- monoclinic zirconium dioxide, Ta_Zr-Mg_Zr associate, charge 0, spin 1/2, about C1 symmetry, nucleus: Zr with 7 O at 2.06 to 2.26 Å, 2.26 Å from the atom with the most spin: r2SCAN on HSE06 geometries (remark: this charge is never the stable one) quadrupole coupling eQVzz/h of ⁹¹Zr -29.2 MHz, net spin on the atom (in its Voronoi cell) -0.014 electrons